Compound & Space group & Theory & Crystal density [g/cm3] \\
\hline
Ba2Sr2Pd3 & C2/m & r²SCAN & 5.46 \\